DFT results

1. YbGePI (space group R3m): rev-vdW-DF2 ρ 6.297 g/cm3, mean distance to the closest neighbouring atom 2.782 Å, cell length a 3.984 Å, cell length c 23.23 Å, mean I-site bond distance (CN = 3) 3.069 Å
2. Sn2STe (space group C2/m), on the lattice of Ge2STe: GGA-PBEsol mean distance to the closest neighbouring atom 2.781 Å, mean Sn-site bond distance (CN = 6) 2.841 Å
3. TiNb3Co8 (space group P-4m2): LAK (remark: doubtful: it includes the strain energy of another functional's geometry) formation energy -0.01 eV/atom
4. Co2GeS2Se (space group P21), +2.4% biaxial strain in the (010) plane, other dimensions held: PET-OMat-S (machine-learned potential) energy difference ΔE with respect to the unstrained lattice 16.21 meV/atom, average in-plane normal stress (+ tensile, − compressive) 6.964 GPa
5. InNaO (space group P4/mmm), +1.2% biaxial strain in the (001) plane: LDA DOS near EF (about ±0.2 eV) 0.214 states/eV per atom, Fermi-surface average of vF 5.610 10⁵ m/s, energy difference ΔE with respect to the unstrained lattice 1.548 meV/atom, average in-plane normal stress (+ tensile, − compressive) 1.281 GPa
6. Ag2AuAsCl6 (space group Fm-3m): GGA-PBEsol formation energy -0.14 eV/atom
7. V2WMoS8 (space group P-6m2), -1.5% biaxial strain in the (0001) plane: LDA DOS near EF (about ±0.4 eV) 0.384 states/eV per atom, highest spin moment of any atom 0.000 μ_B
8. RbAu5 (space group P6/mmm): GGA-PBEsol calculated band gap Eg 0.00 eV
9. K2LiMnF6 (space group Fm-3m): PBE+U DOS near EF (about ±0.2 eV) 0.409 states/eV per atom, spin polarisation in the vicinity of the Fermi level 100 %, highest spin moment of any atom 3.881 μ_B
10. ordered Al0.25In0.75N (space group P-43m): GGA-PBEsol ρ 6.306 g/cm3, mean distance to the closest neighbouring atom 2.007 Å, cell length a 4.828 Å, mean In-site bond distance (CN = 4) 2.154 Å
11. TaTiC2 (space group P4/mmm), at 5 GPa: GGA-PBEsol volume change -1.557 %
12. Pt2Zn3 (space group P63/mmc): GGA-PBE (remark: doubtful: it includes the strain energy of another functional's geometry) formation energy -0.27 eV/atom